Computed values

According to r2SCAN meta-GGA, MgZr2Rh [P4mm] (+1.5% uniaxial strain along [110], other dimensions held) (remark: without LO-TO splitting) has a highest phonon wavenumber at q = 0 (without LO–TO splitting) of 279 cm⁻¹.
According to r2SCAN+rVV10, Ta2CN [P3m1] (-3% biaxial strain in the (0001) plane, other dimensions held) has a density of states within about 0.2 eV of the Fermi energy of 0.508 states/eV per atom, an average v_F of 4.017 10⁵ m/s, an elastic strain energy of 39.05 meV per atom and a direction-averaged in-plane stress σ_ip (positive for tension) of -16.37 GPa.